rhombohedral Hf₂Si₃C₃Sn₂ [R3m, rhombohedral] was studied in DFT-PBEsol (remark: doubtful: it includes the strain energy of another functional's geometry), where its formation energy equals 0.3 eV per atom. cubic TaAu₇ [Im-3m, cubic] was studied in MACE-MPA-0 (machine-learned potential), where its formation energy equals 0.2 eV per atom.